optB88-vdW run on Mo3 Nb2 Ta1 (Amm2), (110) surface, 7.8 Å film finished: work function = 4.20 eV
DFT (PBEsol) run on Au2 Bi1 Mg1 (P4/mmm) finished: calculated band gap = 0.00 eV